First-principles data

With RPBE, we obtain for interstitial F at the coincidence interface of Al3Sc(111) with Ta-terminated WC-type TaN(0001) (one solute atom per 0.87 nm², matched at 1:4 surface cells, rotated by 0°, TaN strained by -1.6% and -1.6%) (remark: not checked against measurements; an idealized interface, with no sites tried inside the TaN) a segregation energy at the most stable site, relative to an interstitial site in bulk Al₃Sc (negative = favourable) of -0.25 eV.
With DFT-PBEsol, we obtain for O (interstitial) at the Al₃Sc/TiN coincidence interface ((111)∥(111), N-terminated TiN) (one solute atom per 0.87 nm², matched at 1:4 surface cells, rotated by 0°, TiN strained by -3.4% and -3.4%) (remark: not checked against measurements; an idealized interface, with no sites tried inside the TiN) a segregation energy at the most stable site, relative to an interstitial site in bulk Al₃Sc (negative = favourable) of -0.92 eV.
Calculations on interstitial H at the coincidence interface of Al3Sc(111) with two sheets of graphene (one solute atom per 0.87 nm², matched at 3:16 surface cells, rotated by 30°, graphene strained by 1.8% and 1.8%) with rev-vdW-DF2 (remark: not checked against measurements; an idealized interface, with no sites tried inside the graphene) yield a segregation energy at the most stable site, relative to an interstitial site in bulk Al₃Sc (negative = favourable) of -1.11 eV.
With DFT-PBEsol, we obtain for F_i at the Al₃Sc(111)/Ru(0001) CSL interface (one solute atom per 0.87 nm², matched at 3:13 surface cells, rotated by 16.1°, Ru strained by 2.7% and 2.7%) (remark: not checked against measurements; an idealized interface, with no sites tried inside the Ru) a segregation energy at the most stable site, relative to an interstitial site in bulk Al₃Sc (negative = favourable) of -0.83 eV.
Calculations on interstitial O at the Σ5 (310)[001] STGB in L1_2-ordered Al₃Sc (one solute atom per 1.06 nm²) with RPBE (remark: not checked against measurements) yield a segregation energy at the most stable site, relative to an interstitial site in bulk Al₃Sc (negative = favourable) of -0.80 eV.
Calculations on interstitial B at the coincidence interface of Al3Sc(111) with O-terminated α-quartz SiO2(0001) (one solute atom per 0.87 nm², matched at 3:4 surface cells, rotated by 30°, SiO2 strained by 1.7% and 1.7%) with RPBE (remark: not checked against measurements; an idealized interface, with no sites tried inside the SiO2; the partner has distorted; a lower structure may exist) yield a segregation energy at the most stable site, relative to an interstitial site in bulk Al₃Sc (negative = favourable) of -1.55 eV.